DFT results

With r²SCAN+rVV10 on rev-vdW-DF2 geometries, we obtain for an ordered monolayer of the carboxylic acid C13H26O2 (R-COOH → RCOO* + ½ H2, R = dodecyl) on adsorbate-free NiAl(110) (coverage 3.46 molecules nm⁻², 2 per surface cell) (remark: not checked against measurements) an energy change per molecule on reaction of the gas with the uncoated surface (negative if energy is released) of -2.41 eV and a φ (uncoated substrate) of 4.86 eV.

Calculations on an ordered monolayer of the amine C4H11N (R-NH2 → RNH2*, R = butyl) on rutile SnO₂, clean (110) surface (coverage 4.66 molecules nm⁻², 2 per surface cell) with rev-vdW-DF2 (remark: not checked against measurements; sensitive to the slab's thickness; not every molecule is bonded to the surface) yield an energy change per molecule on reaction of the gas with the uncoated surface (negative if energy is released) of -1.54 eV and an area-normalized reaction energy with respect to the uncoated substrate and the vapor (negative values favorable) of -7.2 eV/nm².

Calculations on an ordered monolayer of C6H6O (R-OH → RO* + ½ H2, R = phenyl) on pristine Ag(111) (coverage 3.97 molecules nm⁻², 2 per surface cell) with optB88-vdW on rev-vdW-DF2 geometries (remark: not checked against measurements) yield an energy change per molecule on reaction of the gas with the uncoated surface (negative if energy is released) of -0.37 eV.

Calculations on an ordered monolayer of the sulfonic acid C6H6O3S (R-SO3H → RSO3* + H*, R = phenyl, H* on a surface anion) on adsorbate-free RuO₂(110) (coverage 3.4 molecules nm⁻², 2 per surface cell) with optB88-vdW on rev-vdW-DF2 geometries (remark: not checked against measurements; r2SCAN+rVV10's magnetism here may be an artefact; without spin, though the layer may be magnetic) yield an energy change per molecule on reaction of the gas with the uncoated surface (negative if energy is released) of -3.12 eV.

With r²SCAN+rVV10 on rev-vdW-DF2 geometries, we obtain for an ordered monolayer of the alcohol C10H5F17O (R-OH → RO* + H*, R = 1H,1H,2H,2H-perfluorodecyl, H* on a surface anion) on rutile TiO₂, clean (110) surface (coverage 2.09 molecules nm⁻², 2 per surface cell) (remark: not checked against measurements; sensitive to the slab's thickness) an energy change per molecule on reaction of the gas with the uncoated surface (negative if energy is released) of -2.24 eV.

Calculations on an ordered monolayer of the amine C8H19N (R-NH2 → RNH2*, R = octyl) on bare tetragonal SrTiO3(001), TiO2-ended (coverage 4.95 molecules nm⁻², 3 per surface cell) with r²SCAN+rVV10 on rev-vdW-DF2 geometries (remark: not checked against measurements) yield an energy change per molecule on reaction of the gas with the uncoated surface (negative if energy is released) of -1.74 eV.

Calculations on an ordered monolayer of the carboxylic acid C7H6O2 (R-COOH → RCOO* + H*, R = phenyl, H* on a surface anion) on bare monoclinic ZrO₂(001) substrate (coverage 2.48 molecules nm⁻², 2 per surface cell) with r²SCAN+rVV10 on rev-vdW-DF2 geometries (remark: not checked against measurements; the surface may rebuild to a lower form; includes a rearrangement of the surface) yield an energy change per molecule on reaction of the gas with the uncoated surface (negative if energy is released) of -3.04 eV.

With BEEF-vdW on rev-vdW-DF2 geometries, we obtain for an ordered monolayer of the alcohol C4H10O (R-OH → RO* + H*, R = butyl, H* on a surface anion) on bare La₂O₃(0001) in its hexagonal polymorph (coverage 2.99 molecules nm⁻², 2 per surface cell) (remark: not checked against measurements; includes a rearrangement of the surface) an energy change per molecule on reaction of the gas with the uncoated surface (negative if energy is released) of -1.02 eV.

Calculations on an ordered monolayer of the thiol C11H24S (R-SH → RS* + ½ H2, R = undecyl) on pristine Ta(110) (coverage 3.72 molecules nm⁻², 2 per surface cell) with BEEF-vdW on rev-vdW-DF2 geometries (remark: not checked against measurements) yield an energy change per molecule on reaction of the gas with the uncoated surface (negative if energy is released) of -3.22 eV and a φ (uncoated substrate) of 5.01 eV.

With BEEF-vdW on rev-vdW-DF2 geometries, we obtain for an ordered monolayer of the phosphonic acid C18H39O3P (R-PO(OH)2 → RPO3H* + ½ H2, R = octadecyl) on pristine Pt(111) (coverage 3.75 molecules nm⁻², 1 per surface cell) (remark: not checked against measurements) an energy change per molecule on reaction of the gas with the uncoated surface (negative if energy is released) of -1.46 eV and a φ (uncoated substrate) of 5.93 eV.

With rev-vdW-DF2, we obtain for an ordered monolayer of the phosphonic acid C6H7O3P (R-PO(OH)2 → RPO3* + H2, R = phenyl) on pristine Ni(111) (coverage 4.81 molecules nm⁻², 2 per surface cell) (remark: not checked against measurements) an energy change per molecule on reaction of the gas with the uncoated surface (negative if energy is released) of -1.12 eV, an area-normalized reaction energy with respect to the uncoated substrate and the vapor (negative values favorable) of -5.4 eV/nm² and a φ (uncoated substrate) of 5.36 eV.

With r²SCAN+rVV10 on rev-vdW-DF2 geometries, we obtain for an ordered monolayer of the alcohol C12H26O (R-OH → RO* + H*, R = dodecyl, H* on a surface anion) on clean wurtzite ZnO(101̄0) slab (coverage 4.47 molecules nm⁻², 3 per surface cell) (remark: not checked against measurements; protons moved, so the layer isn't quite the equation's product) an energy change per molecule on reaction of the gas with the uncoated surface (negative if energy is released) of -2.40 eV.

Calculations on an ordered monolayer of the amine C12H27N (R-NH2 → RNH2*, R = dodecyl) on bare Ir(111) (5.24 molecules per nm², 1 per cell) with r²SCAN+rVV10 on rev-vdW-DF2 geometries (remark: not checked against measurements; a thicker slab probably binds a little more strongly) yield an energy change per molecule on reaction of the gas with the uncoated surface (negative if energy is released) of -1.99 eV.

Calculations on an ordered monolayer of the thiol C4H10S (R-SH → RS* + ½ H2, R = butyl) on Ta-terminated (0001) face of θ-TaN (coverage 3.84 molecules nm⁻², 2 per surface cell) with r²SCAN+rVV10 on rev-vdW-DF2 geometries (remark: not checked against measurements; the uncoated surface has a lower, rebuilt form) yield an energy change per molecule on reaction of the gas with the uncoated surface (negative if energy is released) of -3.46 eV.

Calculations on an ordered monolayer of the phosphonic acid C12H11O3P (R-PO(OH)2 → RPO3H* + ½ H2, R = biphenyl-4-yl) on adsorbate-free RuAl(110) (coverage 3.19 molecules nm⁻², 2 per surface cell) with BEEF-vdW on rev-vdW-DF2 geometries (remark: not checked against measurements; r2SCAN+rVV10's magnetism here may be an artefact) yield an energy change per molecule on reaction of the gas with the uncoated surface (negative if energy is released) of -2.05 eV and a φ (uncoated substrate) of 4.91 eV.

Calculations on an ordered monolayer of the phosphonic acid C10H6F17O3P (R-PO(OH)2 → RPO3* + H2, R = 1H,1H,2H,2H-perfluorodecyl) on pristine Al(111) (coverage 2.42 molecules nm⁻², 1 per surface cell) with rev-vdW-DF2 (remark: not checked against measurements; a thicker slab binds a little more weakly) yield an energy change per molecule on reaction of the gas with the uncoated surface (negative if energy is released) of -3.88 eV and an area-normalized reaction energy with respect to the uncoated substrate and the vapor (negative values favorable) of -9.4 eV/nm².

With optB88-vdW on rev-vdW-DF2 geometries, we obtain for an ordered monolayer of the carboxylic acid C5H10O2 (R-COOH → RCOO* + H*, R = butyl, H* on a surface anion) on bare β-Ga₂O₃(010) (coverage 4.37 molecules nm⁻², 3 per surface cell) (remark: not checked against measurements; the uncoated surface has a lower, rebuilt form) an energy change per molecule on reaction of the gas with the uncoated surface (negative if energy is released) of -2.87 eV.

Calculations on an ordered monolayer of the amine C18H39N (R-NH2 → RNH2*, R = octadecyl) on bare ZrN(100) (3.82 molecules per nm², 2 per cell) with r²SCAN+rVV10 on rev-vdW-DF2 geometries (remark: not checked against measurements) yield an energy change per molecule on reaction of the gas with the uncoated surface (negative if energy is released) of -2.58 eV and a φ (uncoated substrate) of 2.28 eV.

With BEEF-vdW on rev-vdW-DF2 geometries, we obtain for an ordered monolayer of the amine C8H19N (R-NH2 → RNH2*, R = octyl) on clean α-Al₂O₃(11̄02) surface (coverage 4.11 molecules nm⁻², 1 per surface cell) (remark: not checked against measurements) an energy change per molecule on reaction of the gas with the uncoated surface (negative if energy is released) of -1.81 eV.

With rev-vdW-DF2, we obtain for an ordered monolayer of the phosphonic acid C6H7O3P (R-PO(OH)2 → RPO3* + H2, R = phenyl) on bare Au(111) (3.43 molecules per nm², 1 per cell) (remark: not checked against measurements; without the herringbone reconstruction) an energy change per molecule on reaction of the gas with the uncoated surface (negative if energy is released) of 0.89 eV, an area-normalized reaction energy with respect to the uncoated substrate and the vapor (negative values favorable) of 3.1 eV/nm² and a φ (uncoated substrate) of 5.47 eV.

With optB88-vdW on rev-vdW-DF2 geometries, we obtain for an ordered monolayer of the amine C10H6F17N (R-NH2 → RNH2*, R = 1H,1H,2H,2H-perfluorodecyl) on pristine Cu(100) (coverage 2.63 molecules nm⁻², 1 per surface cell) (remark: not checked against measurements) an energy change per molecule on reaction of the gas with the uncoated surface (negative if energy is released) of -1.96 eV.

With rev-vdW-DF2, we obtain for an ordered monolayer of the aminosilane C15H33NSi (O-H* + R-SiMe2(NMe2) → O-SiMe2R* + HNMe2, R = undec-10-enyl) on 4H-SiC(0001):OH, with a 1:1 ratio of OH to top-layer Si atoms (coverage 2.04 molecules nm⁻², 1 per surface cell) (remark: not checked against measurements; on the hexagonally stacked one of this polytype's two terraces; the reference surface relaxed to a lower form) an energy change per molecule on reaction of the gas with the uncoated surface (negative if energy is released) of -0.88 eV and an area-normalized reaction energy with respect to the uncoated substrate and the vapor (negative values favorable) of -1.8 eV/nm².